Simulation summary

With DFT (PBEsol), we obtain for the (0 1 0) facet of YRuSi (yttrium ruthenium silicide) (Pnma) (6.4 Å slab) a work function Φ of 3.75 eV.
Calculations on the (1 0 0) facet of Ta2VSi2 (tantalum vanadium silicide) (P4/mbm) (12.9 Å slab) with r2SCAN+rVV10 yield a work function Φ of 4.51 eV.
With optB88-vdW, we obtain for the (0 1 0) facet of Pd-Ag-Zn compound Pd8AgZn2 (Immm) (10.3 Å slab) a work function Φ of 5.18 eV.
Calculations on a (100)-cut slab of Au-Ag compound Au3Ag8 (slab thickness ca. 9 Å, Miller indices {510} in the underlying cubic lattice, Zn substitution at the outermost Ag positions) with DFT-LDA yield a work function Φ of 4.31 eV.
With DFT (PBEsol), we obtain for a (111) film of La6CSb2 (about 12 Å thick (on the ordered crystal's own axes), with Y for the outermost La) a work function Φ of 3.49 eV.
Calculations on the (001) surface of CaCo4Sn6 (I-42m) (13.9 Å film) with DFT (PBEsol) yield a work function Φ of 4.55 eV.
With DFT (PBEsol), we obtain for a (10-11)-cut slab of YSi2 (yttrium silicide) (~8 Å thick, outermost Si replaced by Ge) a work function Φ of 4.06 eV.
Calculations on the (0 0 1) facet of MoSi2-type OsAl2 (4.1 Å slab) with rSCAN (remark: doubtful) yield a work function Φ of 3.60 eV.
Calculations on a sheet of NbSnS4 (C2/m) (2 layers) with rev-vdW-DF2 yield a work function Φ of 5.91 eV.
Calculations on the (0 1 0) facet of Ni-Bi compound NiBi3 (Pnma) (6.1 Å slab) with DFT-LDA yield a work function Φ of 4.24 eV.
Calculations on the (110) surface of MgRh5Zn4 (P4/mmm) (6.4 Å film) with HISS yield a work function Φ of 4.77 eV.
Calculations on a (10-11)-cut slab of Al (~11 Å thick, outermost Al replaced by In) with WC yield a work function Φ of 3.77 eV.